Simulation summary

revTPSS gives zinc-blende GaSb a cell volume per atom of 29 Å^3/atom.
PET-OMAD-S (machine-learned potential) gives CdMg₂SeTe₂ (I4̄m2, #119) a formation energy per atom of -0.8 eV atom⁻¹.
PET-OMAD-S (machine-learned potential) gives ScAlRu₂ (Fm3̄m, #225) an aggregate shear-wave velocity V_S of 2.935 km/s and a θ_D from the mean sound velocity of 401.3 K.
LDA predicts that 3R-MoSe₂ (-3% uniaxial strain along [11-20]) has a total energy per atom referenced to zero strain of 11.04 meV per atom and a uniaxial stress (+ tensile, − compressive) of -6.151 GPa.
SCAN0 predicts that YSc₂InN₄ (Pmm2, #25) has a computed bandgap of 2.8 eV.
r2SCAN predicts that TaMo7 (Cmmm) has an a of 6.330 angstrom, a length of lattice vector b of 8.973 angstrom, a unit cell dimension c of 4.476 angstrom, a density ρ of 11.14 g/cc and an average nearest-neighbor distance of 2.737 angstrom.
SOGGA11 predicts that BaPdSn3 (Fmm2) has a computed bandgap of 0.0 eV.
vdW-DF-cx gives Ta₂Cu₃IrAl₂ (P4mm, #99) a computed bandgap of 0.0 eV.
GFN1-xTB (tight binding) gives Ag₇Cu (Fm3̄m, #225) a bulk modulus K of 109 GPa.
r2SCAN gives Mo2N (R-3m) (at 4 GPa) an a of 2.869 angstrom, a unit cell dimension c of 14.92 angstrom, a density ρ of 9.649 g/cc, an average nearest-neighbor distance of 2.138 angstrom, a minimum first-shell distance around N of 2.138 angstrom and a longest N bond length in the first coordination shell of 2.138 angstrom. In the lab, Mo2N (cubic, Fm-3m) at ambient pressure shows a density of 9.46 g/cm³ (298 K).
PET-OMAD-S (machine-learned potential) gives ordered Ga₀.₄Al₀.₆P₀.₈As₀.₂ (Imm2, #44) (at 8 GPa) a cell volume per atom of 19 Å^3/atom.
HSE06 predicts that MoGe (P2₁3, #198) has a cell volume per atom of 15 Å^3/atom.
HSE06 predicts that Fe2Co3Pd (P4mm) (remark: doubtful: the cell isn't fully relaxed) has a computed bandgap of 0.0 eV.
HSEsol predicts that Ru10SiGe (C2/m) has a computed bandgap of 0.0 eV.
LDA gives SnZr₃ (I4/mmm, #139) a computed bandgap of 0.0 eV. As measured, SnZr3 (A15, Pm-3n) has a band gap of 0 eV (a metal, no gap).
HSE06+D3 predicts that Ti₃TeO₅ (P31m, #157) has a computed direct gap E_g,dir of 2.612 eV.